DFT results

According to DFT (PBEsol), BaFe2PAs [I4mm] (+1.5% biaxial strain in the (110) plane) has a DOS within ~0.2 eV of E_F of 0.579 states/eV per atom, an elastic strain energy of 4.547 meV per atom and a mean in-plane stress σ_∥ (positive = tensile) of 2.666 GPa.
According to PET-OMat-S (machine-learned potential), the Ca-Zr-Pt compound CaZrPt4 [F-43m] has a bulk modulus of 167 GPa.
At the rVV10 level, B4N3As [Amm2] shows an E_form of -0.3 eV/atom.
According to DFT (r2SCAN), CdGaAlSe4 [I-4] (on the lattice of ZnGaAlSe4) has an ε_s of 9.